Calculated properties

Formula & Space group & Case & Functional & Result \\
\hline
Mo & No. 229 & Zr on Mo's site at the 1/2⟨111⟩ 71° mixed dislocation, Burgers vector 1/2⟨111⟩, line along ⟨111⟩, glide plane (110), one defect per 8.1 Å of line & PBEsol & bulk value of the shortest Zr bond length 2.76 Å; Löwdin partial charge of Zr in bulk material -0.11 e \\
Rh & Fm-3m & Zr on Rh's site at the 1/2⟨110⟩ 60° dislocation, Burgers vector 1/2⟨110⟩, line along ⟨110⟩, glide plane (111), one defect per 8.0 Å of line & PBEsol & shortest interatomic distance to Zr at the core 2.63 Å; Löwdin charge on Zr at the dislocation core 0.19 e; separation between the most favourable binding site and the centre of the dislocation core 3.0 Å; excess Voronoi volume of the lowest-energy site, evaluated in the undecorated dislocation core 7.3 % \\
Cu & No. 225 & Zr on Cu's site at the 1/2⟨110⟩ 60° dislocation, Burgers vector 1/2⟨110⟩, line along ⟨110⟩, glide plane (111), one defect per 7.6 Å of line & PBEsol & bulk value of the shortest Zr bond length 2.57 Å; Löwdin partial charge of Zr in bulk material -0.60 e \\